First-principles data

Compound & Space group & System & Theory & Remark & Result \\
\hline
Al3Hf & I4/mmm & free-standing 0.62 nm diameter [100] nanowire, D022 structure, 7 atoms per repeat, as Al5Hf2, 300 K, current along the wire & RPBE on rescaled r2SCAN geometries & not checked against measurements; very sensitive to the Fermi level; run without spin, though it may be magnetic & conductance in the ballistic limit 2.63 G₀; Sharvin conductance per unit cross section GSh/A 0.654 ×10¹⁵ S/m²; (G_bal/A)/(G_bal/A)_bulk 1.28; bulk-normalized conductivity (CRTA, same τ as bulk) 0.658 \\
4H-SiC & P63mc & complex of Mg incorporated on the Si sublattice and Sc incorporated on the Si sublattice, 4H polytype, charge 0, spin 3/2, on the hexagonal site of Si and the quasi-cubic site of Si, about Cs symmetry, nucleus: Si with 4 C at 1.82 to 1.89 Å, 1.82 Å from the atom with the most spin, mean of 2 alike & HSE06 hybrid DFT & the ground state is unsure & ∫(ρ↑ − ρ↓) dV over the atom's Voronoi cell 0.005 electrons; integrated s spin density inside the atomic PAW sphere -0.003 electrons; spin-up minus spin-down p occupation in the atom's PAW sphere -0.008 electrons; d-projected spin magnetization within the atom's PAW sphere 0.011 electrons \\
low-cristobalite SiO2(101) (single-silanol coverage: 4.9 nm⁻²) & - & band of the wag of NH2 bonded to Mo (one mode per cell) at the reacting site after the step O-MoOCl3* + NH3 → O-MoOCl2(NH2)* + HCl (earlier: MoOCl4 binds at O-H and loses Cl as HCl), A_cell = 1.6 nm² & r2SCAN+rVV10 & the product may have lower forms & assigned motion's contribution to the vibrational band 46 % \\
tetragonal SrTiO3 & - & Re incorporated on the Ti sublattice, q = +2, S = 1/2, approximately C1 symmetry & r2SCAN on HSE06 geometries & some of the distortion may be the host's own & total net spin on oxygen atoms 0.29 electrons; total net spin on rhenium atoms 0.60 electrons; total net spin on strontium atoms 0.01 electrons; total net spin on titanium atoms 0.11 electrons \\
a-Al2O3/a-InGa3Zn2O8 stack & - & Zn atom (bonded to 4 O at 1.88 to 2.22 Å; 2.3 Å from the defect's centre; 1.5 Å into the amorphous InGa3Zn2O8 from the interface) at interstitial H (charge +1; 0.9 Å into the amorphous InGa3Zn2O8 from the interface) in a stack & PBEsol ΔSCF on HSE06 geometries & atoms' shifts narrowly missed their lab check; one small model of the interface & Zn 2p core-level shift relative to the same atom in the defect-free structure 0.61 eV; contribution of initial-state effects to the zinc 2p XPS shift compared with the same atom without the defect 0.57 eV; core-hole screening contribution to the Zn 2p shift with respect to the same atom in the absence of the defect 0.04 eV \\
α-Al2O3 & R-3c & W in an interstitial position, spin-polarized, total moment 2 μB at charge state +2 and 1 μB at charge state +1 & HSE06 hybrid DFT & such values missed their lab check & full width at half maximum of the emission band at 0 K for electron capture at charge +2 0.73 eV; emission bandwidth at 0 K for hole capture by a center of charge +1 0.73 eV \\
amorphous Ga-Zn-O with Ga:Zn = 2:1 & - & H atom (neighbours Ga at 1.60 Å (which has 3 O), Zn at 1.97 Å (3 O); nearest O at 2.71 and 2.74 Å) at an O vacancy holding two H (charge 0; as two H on metals; the missing O was bonded to 2 Ga and 1 Zn; nearest metals Ga at 2.0 Å, Zn at 2.0 Å, Ga at 2.3 Å, Ga at 3.2 Å and Ga at 3.2 Å) & r2SCAN meta-GGA & such values missed their lab check, which had only other elements; a learned potential made the glass & ²H quadrupole coupling C_Q (eQV_zz/h) 0.081 MHz; asymmetry parameter η of the electric field gradient tensor 0.07 \\
monoclinic HfO2 & - & Nb incorporated on the Hf sublattice, most stable geometry for each charge state & r2SCAN meta-GGA & the supercell may bias an open shell's anisotropy; not checked against measurements & formation energy shift per percent of tensile biaxial (001) strain, q = -1, at EF = EV -54 meV/%; strain sensitivity of the charged-state formation energy at the VBM, q = -1, uniaxial tensile stress along [100], signed per unit tensile strain -61 meV/% \\